Computed values

1. TaNbAl₆ (space group C2/m), Sn_Al center (next to 8 Al, 3 Nb and 1 Ta), 1 in 18: DFT (PBEsol) lattice constant a 9.393 Å, lattice constant b 3.850 Å, lattice constant c 7.703 Å, mean distance from the doped site to its 12 nearest neighbours 2.882 Å, change in volume per atom 1.681 %
2. 3R-MoS2 (space group R3m), sheet, 1 layer: LAK electron affinity 4.45 eV; vs experiment: MoS2 (P63/mmc): electron affinity 4 eV